Simulation summary

Formula & Case & Functional & Remark & Result \\
\hline
*N(CH₃)₃ → *CH₃N(CH₂)CH₃ + *H over Ir(111) & - & harmonic transition-state theory on RPBE//rev-vdW-DF2 & - & log10 of the forward rate constant in s⁻¹ at 200 °C 4.5; log10 of the forward rate constant in s⁻¹ at 300 °C 6.0; log10 of the forward rate constant in s⁻¹ at 400 °C 7.0; log10 of the reverse reaction rate per site in s⁻¹ at unit coverages and 300 °C 3.8; log10 of the reaction probability per gas-surface collision at 300 °C -10.8 \\
MoI₄* + SiI₃* → MoI₃* + SiI₄* step on the (112) surface of tetragonal MoSi₂ with Si termination & - & harmonic transition-state theory on optB88-vdW//rev-vdW-DF2 & the same calculation in rev-vdW-DF2 missed its lab check on barriers; close to its periodic image, so may depend on the cell's size; only an estimate, as no saddle converged & log10 of the forward rate constant in site⁻¹ s⁻¹ at 200 °C and unit coverages 7.5; log10 of the forward rate constant in site⁻¹ s⁻¹ at 300 °C and unit coverages 8.5; log10 of the forward rate constant in site⁻¹ s⁻¹ at 400 °C and unit coverages 9.1 \\
reaction Ru(acac)2(CO)2* → Ru(acac)2(CO)* + CO* on Al-terminated RuAl(100) & acac: acetylacetonate & harmonic transition-state theory on r2SCAN+rVV10//rev-vdW-DF2 & the same calculation in rev-vdW-DF2 missed its lab check on barriers; the barrier may be far too high, as the path may not begin at the reactant's lowest pose & log10 of the forward rate constant in s⁻¹ at 200 °C -5.4; log10 of the forward rate constant in s⁻¹ at 300 °C -2.0; log10 of the forward rate constant in s⁻¹ at 400 °C 0.4; log10 of the reverse reaction rate per site in s⁻¹ at unit coverages and 300 °C -13.5; log10 of the reaction probability per gas-surface collision at 300 °C 0.0 \\
*CH₂CN → *CHCN + *H over Ni(111) & - & harmonic transition-state theory on rev-vdW-DF2 & this method missed its lab check on barriers & log10 of the forward rate constant in s⁻¹ at 200 °C 4.7; log10 of the forward rate constant in s⁻¹ at 300 °C 6.1; log10 of the forward rate constant in s⁻¹ at 400 °C 7.1; log10 of the reverse reaction rate per site in s⁻¹ at unit coverages and 300 °C 6.6 \\